Pd2B (Pnnm), -2.4% biaxial strain in the (100) plane; HSE; DOS near EF (about ±0.2 eV) 0.204 states/eV per atom; strain-induced change in total energy 8.227 meV atom⁻¹; mean biaxial stress (tension positive) -4.764 GPa